Calculated properties

C24H14 (P21/c) was studied in r²SCAN with spin–orbit coupling, where its r2SCAN+SOC band gap equals 0.92 eV.